Simulation summary

amorphous In-Ga-Zn-O (In:Ga:Zn = 5:1:6), O atom (neighbours Zn at 1.98 Å (which has 5 O), Zn at 2.02 Å (4 O), In at 2.20 Å (6 O), In at 2.33 Å (5 O)), defect-free, melt-quenched sample 5, broadened by 1 eV, energy scale aligned to the experimental peak of ZnO
functional: r2SCAN with half a core hole
remark: such values missed their lab check; a learned potential made the glass
peak energy of the O K-edge absorption (5th of 5 peaks): 547.0 eV

amorphous In-Ga-O with In:Ga = 1:5, O atom (neighbours Ga at 1.89 Å (which has 5 O), Ga at 1.95 Å (6 O), Ga at 2.02 Å (5 O)), defect-free, melt-quenched sample 8, broadened by 1 eV, energy scale aligned to the experimental peak of ZnO
functional: r2SCAN with half a core hole
remark: such values missed their lab check; a learned potential made the glass
peak energy of the O K-edge absorption (5th of 5 peaks): 544.4 eV